crystal, symmetry, case, method, dopant acceptor level above the VBM [eV], "ionization energy of the deepest defect level, measured from the nearer band edge [eV]"
ZnSeO3, Pnma, Li on Zn's site, "r2SCAN+rVV10, against HSE06's band edges", 0.77, 0.77